Crystal  Symmetry  System  measured  Method  Theoretical band gap [eV]
tetragonal calcium titanium oxide  I4/mcm  -1.5% uniaxial strain along [110]  unstrained CaTiO3 (Pnma): band gap = 3.6 eV (approximate)  evGW0@r2SCAN  4.45